Simulation summary

Crystal & Symmetry & System & Method & Remark & Result \\
\hline
ZnWO4 (zinc tungsten oxide) & C2/c & neutral W vacancy defect (Vac_W), under tungsten-rich conditions & r²SCAN+rVV10 & - & formation enthalpy 12.83 eV \\
Sr2CoTaO6 & Fm-3m & Co on Ta's site, in the growth that favours it most & r²SCAN with HSE06 band edges & further charges may be stable & defect formation energy at mid-gap 1.04 eV \\
B-O5V2 & - & O vacancy migration, ion charge: -2, path: the easiest & r²SCAN on a learned potential's paths & - & barrier height for migration 0.91 eV \\
Ca6FeN5 (calcium iron nitride) & P6_3/mcm & (10-12) facet, Ca termination above N, Ca, N, Ca and N, from the bulk band edges & HSE06 & - & ionization potential 2.34 eV \\
AsCs3S4 & Pnma & S vacancy defect (Vac_S), 4c lattice site at (0.21, 0.25, 0.75) in reduced coordinates & r²SCAN+rVV10 with HSE06 band edges & further charges may be stable; From another starting structure this defect rearranged the whole cell, so a lower form exists, its energies are upper limits, and its levels may be wrong & spectral width of the emission at T = 300 K (e⁻ capture, initial q = +1) 0.54 eV \\
CrCoP (chromium cobalt phosphide) & Pnma & neutral P vacancy defect (Vac_P), under phosphorus-rich conditions & r2SCAN & - & formation enthalpy 3.63 eV \\
Cu3Ga3Se8Si & P-4 & Sn incorporated on the Ga sublattice (Sn_Ga), 2g site at (0, 0.5, 0.74) & r²SCAN with HSE06 band edges & - & no-phonon line energy for hole trapping by the defect in charge state 0 1.33 eV; relaxation energy for hole capture in charge state 0 0.25 eV; average vibrational quantum for hole capture by a center of charge 0 24 meV; lower bound on the Huang–Rhys factor S for hole capture in charge state 0 10.1; classical barrier height Eb for nonradiative h⁺ capture at q = 0 1.20 eV; emission peak energy for radiative hole capture in charge state 0 1.09 eV \\
GeS3Sn & P2_1/c & interstitial H (H_i) & HSE06 & - & transition level ε(1−/1+) measured from the VBM 1.24 eV; transition level ε(1−/1+) measured down from the CBM 0.93 eV \\